First-principles data

When LiHf$_2$N$_3$ (Cmcm) is calculated with GGA-PBE, the magnetization M is 0.00 Bohr magnetons per atom.